| Crystal | System | Theory | Remark | Impurity segregation energy from substitutional solution in bulk rhodium, energetically most favourable site (negative if bound) [eV] |
|---|---|---|---|---|
| fluorine at the Σ7 (321)[1̄11] symmetric tilt grain boundary in fcc rhodium | one solute per 0.81 nm² of boundary area | r²SCAN | this method missed its lab check | -1.40 |